Computed values

DFT (r2SCAN) run on Al₃GaN₂P₂ [P3m1, trigonal], +1.5% biaxial strain parallel to (112̄0), zero out-of-plane strain finished: energy relative to the unstrained cell = 6.037 meV/atom, mean in-plane stress, positive in tension = 4.230 GPa
DFT (r2SCAN) run on Wadsley–Roth Nb₁₂O₃₃W, -0.5% isotropic strain within the (100) plane finished: energy relative to the unstrained cell = 0.495 meV/atom, mean in-plane stress, positive in tension = -1.187 GPa
PET-MAD-S 1.6+D3(BJ) (machine-learned potential) run on Cs2PbHgCl6 [Fm-3m], -2.4% uniaxial strain along [111] finished: energy relative to the unstrained cell = 1.445 meV/atom, uniaxial stress, positive in tension = -0.581 GPa
r2SCAN+SOC run on Ag₃CuSe₂ [R32, rhombohedral], -1% isotropic strain within the (112̄0) plane finished: energy relative to the unstrained cell = 1.141 meV/atom, mean in-plane stress, positive in tension = -0.878 GPa
PET-OMat-S (machine-learned potential) run on Ni₅Zn [Cmmm, orthorhombic], uniaxial ε_[100] = +3%, ε⊥ = 0 finished: energy relative to the unstrained cell = 7.295 meV/atom, uniaxial stress, positive in tension = 6.831 GPa
DFT (LDA) run on Ge₂SeTe [P4/mmm, tetragonal], -0.5% uniaxial strain parallel to [110] finished: energy relative to the unstrained cell = 0.423 meV/atom, uniaxial stress, positive in tension = -1.031 GPa
Stillinger-Weber (force field) run on Hg₃S₆Te₂Zn₅ [P3m1, trigonal], -1% uniaxial strain parallel to [0001] finished: energy relative to the unstrained cell = 0.675 meV/atom, uniaxial stress, positive in tension = -0.894 GPa
rev-vdW-DF2 run on hafnium trisulfide [Cmcm, orthorhombic], +2% isotropic strain within the (010) plane finished: energy relative to the unstrained cell = 7.123 meV/atom, mean in-plane stress, positive in tension = 2.800 GPa
PET-OMat-S (machine-learned potential) run on Co₄Cu₃Ni [R3̄m, rhombohedral], +1% biaxial strain parallel to (101̄0), zero out-of-plane strain finished: energy relative to the unstrained cell = 2.791 meV/atom, mean in-plane stress, positive in tension = 3.874 GPa
rigid-ion Morse (force field) run on rock-salt cobalt(II) oxide [Fm3̄m, cubic], +0.8% isotropic strain within the (110) plane (remark: not the ground state) finished: energy relative to the unstrained cell = 1.220 meV/atom, mean in-plane stress, positive in tension = 2.534 GPa
DFT (r2SCAN) run on Se₈Sn₃Ti, two-dimensional crystal, uniaxial strain of -0.75% in the sheet plane, transverse to the shortest primitive vector finished: energy relative to the unstrained cell = 0.408 meV/atom, uniaxial stress, positive in tension = -0.454 N/m
MACE-MPA-0 (machine-learned potential) run on trirutile zinc tantalate, +0.5% isotropic strain within the (100) plane finished: energy relative to the unstrained cell = 0.513 meV/atom, mean in-plane stress, positive in tension = 1.382 GPa